First-principles data

- FePd$_4$ [I4/m, #87], (110) face, 4.3 Å film: DFT (PBEsol) net moment 0.94 μB per atom
- Ta$_4$Pt [I4/m, #87], (100) face, 10.6 Å film: r2SCAN meta-GGA mean distance to the nearest neighbour 2.743 Å, distance between the film's outermost nuclei 9.649 Å, shortest distance between two atoms 2.685 Å
- sodium hexachlorozirconate(IV) [R$\bar{3}$, #148], 2D sheet, 1 layer: r2SCAN+D3(BJ)-ATM cleavage energy 0.15 J/m²
- SnSi3CGe3 [R3m], (11-20) surface, 9.6 Å film: DFT-LDA calculated band gap 0.00 eV
- dilithium sulfide [P6$_3$/mmc, #194], (11$\bar{2}$0) face, 7.8 Å film: HSE06@PBE ionization potential 5.76 eV
- Y6Ru5Ag, (001) film, about 7 Å thick ({110} on the underlying cubic axes), with Fe for the outermost Ru: r2SCAN meta-GGA net moment 0.59 μB per atom
- Sc$_2$AsSe [R$\bar{3}$m, #166]: r2SCAN meta-GGA lattice constant a 3.862 Å, lattice constant c 19.06 Å, density 4.935 g/cm³, mean distance to the nearest neighbour 2.712 Å, shortest distance between two atoms 2.685 Å
- Rb$_2$CrF$_5$ [P4/mmm, #123]: WC largest spin moment on one atom 2.681 μB
- Sc2AgGa [P4/mmm]: DFT (PBEsol) (remark: without LO-TO splitting) top optical phonon 220 cm⁻¹
- Sc$_3$In$_2$AlN$_6$ [P$\bar{3}$m1, #164], Al$_{In}$[0], 36-atom cell, from the pure elements: HSE06 hybrid DFT (remark: doubtful: it includes the strain energy of another functional's geometry) defect formation energy -2.50 eV
- La$_2$Ir$_3$CuP$_4$ [P$\bar{4}$m2, #115]: v2-sregTM density of states within about 0.4 eV of the Fermi level 0.420 states/eV per atom
- NiAs-type aluminium arsenide, Ni$_{Al}$, 1 in 18: PBEsol+DMFT largest lasting moment of a d shell in the paramagnet 0.165 μB, largest instantaneous moment of a d shell 1.031 μB